Simulation summary

Q: What does PBE give for Pb₂HfRuO₆ (space group P4mm) (remark: doubtful)?
A: The spin polarization P close to the Fermi level is -46.66 % and the maximum spin magnetic moment on a single atom is 0.965 Bohr magnetons.

Q: What does PBE+D4 give for NaLi₂Sb (space group Fm3̄m)?
A: The frequency of the lowest Γ-point optical mode (negative values denote imaginary frequencies) is 144.6 1/cm.

Task: estimate the r²SCAN result for Ti₂CSn (space group P6₃/mmc) (constrained to the Hf₂CSn lattice) (remark: without LO-TO splitting).
Answer: ω_max(Γ) 509 1/cm

Task: estimate the r²SCAN result for Sc₄YAlN₆ (space group C2/m).
Answer: atomic volume 11 Å3/atom

Q: What does PBE0@PBE give for H2TaNbO6 (space group R3)?
A: The calculated lowest direct bandgap is 5.449 eV.

Q: What does LDA give for MgZnSe2 (space group P3m1) (remark: doubtful; without LO-TO splitting)?
A: The ω_max(Γ) is 296 1/cm.

Experimentally, unstrained ScN (Fm-3m) has a band gap of 0.9 eV.
Task: estimate the PBE0 result for ScN (space group P63/mmc) (-1.5% biaxial strain in the (0001) plane).
Answer: calculated E_gap 2.1 eV

Task: estimate the r²SCAN result for Ru2CoNiSi8 (space group P2/m).
Answer: formation enthalpy -0.3 eV atom⁻¹

Q: What does PBE give for B2NAs (space group P3m1) (remark: doubtful)?
A: The DOS within ~0.2 eV of EF is 0.039 states/eV per atom.

Q: What does WC give for ordered Sn₀.₂Si₀.₈C (space group R3m) (remark: doubtful: the gap is so narrow that the bands may be inverted)?
A: The electron effective mass is 0.30 mₑ.

Task: estimate the WC result for Cd2Sc2InGaO8 (space group C2/m) (-3% biaxial strain in the (010) plane, other dimensions held).
Answer: electron effective mass 0.26 mₑ

Task: estimate the PBEsol result for CrSSe (space group P3m1).
Answer: DOS within ~0.2 eV of EF 0.574 states/eV per atom, average Fermi velocity 3.332 10⁵ m/s, spin polarization P close to the Fermi level 75.76 % and maximum spin magnetic moment on a single atom 2.252 Bohr magnetons